GAM predicts that a neutral Al-on-Sb antisite (site 5 of 6) in Ga6AlAsSb6 in R3m (42-atom cell) has an average DOS within approximately ±0.4 eV of the Fermi level of 0.182 states/eV per atom.
OFR2 gives a Sb_Pd center (10-fold site) in Pd3S in #63 (with 8.33% antimony) an average DOS within approximately ±0.4 eV of the Fermi level of 0.558 states/eV per atom.